Computed values

crystal	symmetry	case	method	remark	result
Langmuir–Hinshelwood step Co(tmeda)Cl2* + SiI3* → Co(tmeda)Cl* + SiClI3* on Si-terminated CoSi2(111)	-	tmeda: tetramethylethylenediamine	rev-vdW-DF2	this method missed its lab check; close to its periodic image, so may depend on the cell's size; the path may rise further; the barrier may be far too high, as the path may not begin at the reactant's lowest pose; only an estimate, as no saddle converged	energy barrier measured from the isolated adsorbed reactants 1.77 eV
ZnO (P63mc) with V on 6.25% of the Zn sites (2.6×10²¹ cm⁻³)	-	periodic array of neutral dopants, at the undoped r2SCAN lattice, no spin-orbit coupling	TASK on r²SCAN geometries	not checked against measurements; dopant states pin the Fermi level, so the carrier count is an estimate	calculated mean energy of the in-gap dopant band (majority spin, VBM = 0) 1.90 eV; calculated offset from the valence band maximum to the bottom of the majority-spin in-gap dopant band 1.89 eV; calculated in-gap IB maximum, E_max − Ev (majority spin) 1.94 eV; filling fraction of the dopant-induced majority-spin band in the gap 100 %; weight of the majority-spin in-gap impurity states on the V site 84 %; projection of the spin-up (majority) in-gap impurity band onto the atoms adjacent to V 10 %
Cu2O (bulk)	Pn-3m	etch reaction 1/2 Cu2O(s) + HCl(g) + pyridine(g) → CuCl(py)(g) + 0.5 H2O(g) (py = pyridine)	rev-vdW-DF2//r²SCAN+rVV10	only r2SCAN+rVV10 has a lab check's verdict	overall reaction energy per atom removed -0.53 eV
In-Ga-Zn oxide (amorphous, 2:3:1 metal atomic ratio)	-	O atom (neighbours In at 2.17 Å (which has 5 O), In at 2.21 Å (6 O), In at 2.21 Å (5 O), In at 2.23 Å (6 O)), defect-free, melt-quenched sample 7, broadened by 1 eV, energy scale aligned to the experimental peak of ZnO	r²SCAN with half a core hole	not checked against measurements; a learned potential made the glass	O K-edge XAS peak cross-section (1st of 3 peaks) 1.26 Mb; O K-edge XAS peak cross-section (peak 2 of 3) 0.67 Mb; σ_peak (O K-edge XAS, peak 3 of 3) 0.92 Mb
diffusion of the pair of substitutional Cu and a vacancy on Ti sites along the Σ3 (112)[1-10] symmetric tilt grain boundary in rock-salt TiN	-	-	GGA-PBEsol	not checked against measurements	migration energy along [1-10] 2.93 eV; migration energy along [11-1] 4.27 eV; lowest-direction migration energy relative to bulk -0.07 eV; migration barrier in the easiest direction minus the bulk's, plus the segregation energy -1.87 eV
IGZO (InGaZnO4)	P2/m	Ga–Li complex (Ga_Zn–Li_Zn), Ga and Zn ordered in rows, charge +1, spin 1/2, about C1 symmetry, nucleus: Ga with 5 O at 1.87 to 2.12 Å, 1.92 Å from the atom with the most spin	DD-PBE0 on HSE06 geometries	the isotropic part lacks core polarization	A_iso(⁶⁹Ga) -80.8 MHz; dipolar hyperfine coupling T(⁶⁹Ga) (A∥ = A_iso + 2T) -1.20 MHz
MgAl2O4 in non-crystalline form	-	one Ar atom, at one cell's bottleneck, in a ring of 3 Al, 3 Mg and 6 O atoms, centred 1.5 Å from the nearest atom of the undisturbed glass, closest contact Ar to Mg 2.57 Å	PBE0-D3(BJ) on r²SCAN+rVV10 geometries	not checked against measurements; a learned potential made the glass; bonds of the glass change	permeation barrier (highest point on the lowest-barrier path through the glass, relative to the free gas) 4.03 eV; percolation barrier for diffusion through the glass, measured from the deepest site 2.64 eV
atomic Os on a single ZrS2 sheet (1T polytype, isolated adatom)	-	-	HSE06//r²SCAN+rVV10	the same calculation in r2SCAN+rVV10 missed its lab check on barriers; assumes that the spin changes freely along the path	adatom migration barrier for hopping in the most favorable direction 0.927 eV